{"formula": "intermetallic AgAuNi₄Sn₄", "sg": "Pm", "xc": "DFT (PBEsol)", "remark": "doubtful: it includes the strain energy of another functional's geometry", "energy of formation [eV/atom]": -0.22}
{"formula": "Hf4Nb2C3N3", "sg": "Pm", "xc": "r2SCAN+rVV10", "remark": "doubtful: it includes the strain energy of another functional's geometry", "energy of formation [eV/atom]": -1.48}